DFT results

Task: estimate the r2SCAN+rVV10 result for SnSb2Se2Te2 (space group R3m).
Answer: softest optical mode frequency at q = 0 (negative if unstable) 25.56 cm-1

Q: What does HSEsol give for In₂Cd₂Zn₃S₈ (space group F222, no. 22) (-3.6% (001) biaxial strain)?
A: The cell volume per atom is 21.9 A^3/atom.

Task: estimate the r²SCAN result for Al₆Ni₂FeMn₃ (space group Cmmm, no. 65) (remark: doubtful).
Answer: E_form -0.41 eV atom⁻¹

Task: estimate the HISS result for ZnCdS₂ (space group R3m, no. 160) (applied [0001]–[112̄0] shear of +1.5%).
Answer: calculated minimum direct band gap 2.914 eV, strain energy Es 0.338 meV/atom and shear stress 0.325 GPa